Simulation summary

ωB97X-D3(BJ) gives gaseous SiCl2(C2H4)⁻ (doublet, rearranged, anion of: dichloro(ethylene)silicon) a Hirshfeld charge on Si of -0.05 e, a least positive chlorine partial atomic charge (Hirshfeld) of -0.33 e, a highest net charge on an individual chlorine atom from Hirshfeld population analysis of -0.31 e, a Hirshfeld spin population ρ_spin(Si) of 0.10 and a Hirshfeld Nα − Nβ for each Cl atom of 0.01.
PBE0-D3(BJ)//ωB97X-D3(BJ) gives gaseous Ti(OMe)2⁻ (doublet, anion of: dimethoxotitanium) an Eel(quartet) − Eel(doublet) of 0.40 eV.
RPBE//r2SCAN+rVV10 predicts that the reaction B2H6(g) → BH3* + BH3(g) (dissociative adsorption) at two bonded surface atoms (bare Ge and bare Ge) on otherwise H-saturated Si(110) (1.25 nm² cell) (remark: r2SCAN+rVV10 missed its lab check on barriers; the products lie above the transition state; the saddle covers only part of the step) has an activation barrier from the adsorbed state of 0.90 eV, an apparent activation energy (TS relative to the separated reactants) of 1.09 eV and an Ea,overall incl. desorption (largest energy increase from any state to a later one) of 1.27 eV.
r2SCAN meta-GGA predicts that Mo₆YSe₈ (R-3) (r2SCAN structure) has an average Fermi velocity of 1.59 ×10⁵ m/s.
transition-state theory on HSE06-D3(BJ)//r2SCAN+rVV10 predicts that the reaction butanal → C4H8O* (in which the surface's O-Si bond parts) on non-crystalline SiO₂ with 4.1 surface OH groups per square nanometer (1.45 nm² cell, gas at 10 Pa) (remark: r2SCAN+rVV10 missed its lab check on sticking probabilities; one patch of a glass that a learned potential made; the slab has a lower form; with estimated vibrations) has an Arrhenius activation energy for reaction from the adsorbed state (250 °C) of 2.06 eV, a log10 of the first-order rate constant for reaction of the adsorbed species, in s⁻¹, at 250 °C of -7.8, a log10 kr (reverse reaction, kr in s⁻¹) at 250 °C of -9.9 and a base-10 logarithm of the reactive sticking coefficient, 250 °C of -15.0.
r2SCAN+rVV10 gives Hf₀.₅Zr₀.₅O₂:Y (Pca2₁, 6.25% cation-site substitution, 1.56% of O sites vacant for charge balance) ((001) film at 0% biaxial strain, one quasi-random Hf15Zr15Y2O63 cell) a Z*(Y), mean of 3.97 e, a Z*(Hf), mean of 5.21 e, a Z*(Zr), mean of 5.29 e and a Z*(O), mean of -2.63 e.
r2SCAN meta-GGA predicts that Cu₄KSe₃ (P4/mmm) (r2SCAN structure) has a product of bulk resistivity and electron mean free path for current along a, with constant mean free path of 23.8 ×10⁻¹⁶ Ω m², a resistivity–mean free path product for transport along c, constant-λ approximation of 110 ×10⁻¹⁶ Ω m² and a resistivity times electron mean free path (same λ for all states, from the directional mean of the conductivity) of 32.2 ×10⁻¹⁶ Ω m².
ωB97M-V//r2SCAN+rVV10 gives H2S adsorbed on chlorinated α-Al2O3(0001), with 5.1 terminal Cl and 5.1 bridging OH per nm² (coverage 0.73 per nm², intact) (remark: not checked against measurements) an adsorption energy (negative if bound) of -0.39 eV.
DFT-LDA predicts that ZrO₂:Y (Pca2₁, 6.25% cation-site substitution, 1.56% of O sites vacant for charge balance) ((111) film at -1% biaxial strain, one quasi-random Zr30Y2O63 cell, uniform polarization reversal with the polar and spacer layers swapping roles) (remark: not checked against measurements) has a ΔEsw (switching barrier) of 30.3 meV per formula unit, an energy difference between the reversed and initial states at fixed dopant positions of 19.2 meV per formula unit and a half the switched polarization along c of 51.7 μC/cm².
r2SCAN with semicore states gives an O atom (bonded to 2 Ga and 1 Zn at 1.84 to 1.93 Å) in amorphous mixed oxide of indium, gallium and zinc in the atomic proportions 1:3:2 (defect-free, quenched sample 7) (remark: such values missed their lab check; a learned potential made the glass) a ¹⁷O quadrupole coupling C_Q (eQV_zz/h) of 5.46 MHz.
ωB97M-V//ωB97X-D3(BJ) predicts that gaseous Cu(N(CH3)2)(acac) (acac: acetylacetonate) has a ground-state multiplicity of 2.
HSE06 (partly with r2SCAN force constants) + T-matrix and Boltzmann transport predicts that the P_Ge defect in diamond-cubic germanium (Fd-3m) (charge +1, no free-carrier scattering, 1e20 defects/cm³) (remark: the same calculation in r2SCAN missed its lab check on dopants that give free carriers) has an average defect scattering rate of 0.5 THz phonons from mass contrast alone of 0.0034 ns⁻¹, an average defect scattering rate of 1 THz phonons from mass contrast alone of 0.057 ns⁻¹, an average defect scattering rate of 1.5 THz phonons from mass contrast alone of 0.34 ns⁻¹, an average defect scattering rate of 2 THz phonons from mass contrast alone of 2.1 ns⁻¹, an average defect scattering rate of 3 THz phonons from mass contrast alone of 14 ns⁻¹ and an average defect scattering rate of 4 THz phonons from mass contrast alone of 18 ns⁻¹.
RPBE gives a symmetrical Σ83 tilt boundary in f.c.c. copper with boundary plane (735) and misorientation axis [11-2] (remark: not checked against measurements) a W_sep (work of separation) of 1.85 J m⁻².
rev-vdW-DF2 gives SiH₂I₂* → SiH₂I* + I* on the Si-terminated tetragonal WSi₂(112) surface a TS Si···I distance (bond cleavage) of 2.55 angstrom, a ν‡ (magnitude of the imaginary frequency, fixed slab) of 106 cm-1, a net Bader charge of the adsorbate at the transition state of -0.04 e and a zero-point vibrational energy correction to the forward reaction barrier of -0.04 eV.
r2SCAN+rVV10 predicts that one Ti atom on a free-standing octahedral (1T) ZrS₂ monolayer missing one S atom from the upper face and a nearest S atom from the lower face (remark: not checked against measurements; the empty opening is metastable) has a barrier to cross the sheet from its landing position of 1.66 eV and an out-of-plane migration barrier through the layer, starting at the deepest site of 1.70 eV.
PBE0-D3(BJ)//ωB97X-D3(BJ) gives the gas-phase dissociation GeH(vinyl) → GeH + C2H3 (remark: not checked against measurements) a bond cleavage energy at 0 K of 3.10 eV.
DFT (PBEsol) predicts that Mn segregated to the coincidence interface between Cu(111) and W(110) (one solute atom per 1.11 nm², matched at 10:8 surface cells, rotated by 5.3°, W strained by -0.3% and -2.3%) (remark: the same calculation in r2SCAN missed its lab check; an idealized interface, with no sites tried inside the W; the conductor would break within itself first) has a Rice-Wang change in work of separation per solute atom, solute on the Cu fracture surface (negative if embrittling) of 0.32 eV.
PBEsol ΔSCF on r2SCAN geometries predicts that the Hᵢ-Al_Hf complex in HZO (Pc) (polar orthorhombic phase, Hf and Zr in alternate (001) planes, charge 0, atom: O with 1 H at 0.98 Å, 1 Al at 1.97 Å, 1 Hf at 2.42 Å and 1 Zr at 2.43 Å, 1.0 Å from the defect) (remark: such values missed their lab check) has an O 1s binding energy shift with respect to the corresponding site in the pristine bulk of 1.63 eV and an O 1s core-level shift with respect to the site-averaged pristine bulk value of 1.40 eV.
ωB97M-V//ωB97X-D3(BJ) predicts that the reactant complex of the gas-phase ligand exchange SnCl4 + Al(C2H5)3 → Sn(C2H5)Cl3 + Al(C2H5)2Cl (singlet) (remark: not checked against measurements) has an enthalpy change from the free reactants at 298 K of -27.3 kJ mol⁻¹.
r2SCAN+rVV10 predicts that a free-standing (001) film of 3 cation layers cut from brookite (Pbca) TiO2 (indexed on a 9.2 × 5.4 × 5.1 Å cell, bare) (remark: not checked against measurements; it may have no barrier to the lower form; only metastable; the k-mesh can miss a band edge) has an Eea relative to the bulk conduction-band edge (mean of both sides) of 4.73 eV.
rev-vdW-DF2 predicts that IrF₆_ads + Al_ads → IrF₅_ads + AlF_ads on (Al,Ir)-terminated IrAl(110) (remark: this method puts whole depositions too far uphill; the surface itself rearranges) has a reaction energy with each species adsorbed separately of -3.69 eV.
rev-vdW-DF2 predicts that the dissociation of adsorbed CO₂ into adsorbed CO and O on Mo/Si-terminated tetragonal MoSi₂(110) has a TS C···O distance (bond cleavage) of 2.19 angstrom, a ν‡ (magnitude of the imaginary frequency, fixed slab) of 38 cm-1, a net Bader charge of the adsorbate at the transition state of -2.18 e and a zero-point vibrational energy correction to the forward reaction barrier of -0.05 eV.
r2SCAN+rVV10 gives the reaction Ga(CF3COO)2* + CF3COOH(g) → Ga(CF3COO)3* + H* (on O) at a top Ga atom (originally bonded to 3 O) on clean (010)-oriented β-Ga₂O₃ slab (1.37 nm² cell) (remark: not checked against measurements; a state may be metastable; crowded by its periodic images; the surface is metastable, as it has a lower form) a reaction energy of the ligand uptake step of -2.10 eV.
r2SCAN with semicore states predicts that an O atom (bonded to 2 In and 2 Zn at 1.99 to 2.29 Å) in amorphous mixed oxide of indium, gallium and zinc in the atomic proportions 5:1:3 (defect-free, quenched sample 3) (remark: such values missed their lab check; a learned potential made the glass) has a ¹⁷O quadrupole coupling C_Q (eQV_zz/h) of 2.28 MHz.